Q: What does GGA-PBEsol give for Ge3 Si4 in #166?
A: The density is 4.406 g/cm³, the mean distance to the nearest neighbour is 2.518 Å, the lattice constant a is 3.623 Å, the lattice constant c is 32.84 Å and the mean distance from the Ge site to its 8 nearest neighbours is 2.749 Å.

Q: What does r2SCAN meta-GGA give for Fe2 O9 Ru1 Sr3 in #164 (-1% equibiaxial strain in (11-20))?
A: The lattice constant a is 5.466 Å, the lattice constant c is 6.684 Å, the density is 5.903 g/cm³, the mean distance to the nearest neighbour is 2.088 Å, the shortest distance from Sr to its first shell of neighbours is 2.720 Å and the longest distance from Sr to its first shell of neighbours is 2.766 Å.

Q: What does PET-OMat-S (machine-learned potential) give for Bi2 Cs1 Fe2 in #139 (remark: without LO-TO splitting)?
A: The highest zone-center phonon frequency is 191 cm⁻¹.

Task: estimate the HSE06 hybrid DFT result for Mg3 S2 Se1 Te1 Zn1 in #25 (ordering with Pmm2 symmetry, 57% of pairs unlike).
Answer: volume 25 Å³ per atom